Calculated properties

Calculations on ZnGaON in Pmc21 with r2SCAN meta-GGA yield a density ρ of 5.86 g/cm^3, an E_hull (compound itself excluded from the hull) of 76 meV/atom and a cohesive energy Ec of 4.06 eV atom⁻¹.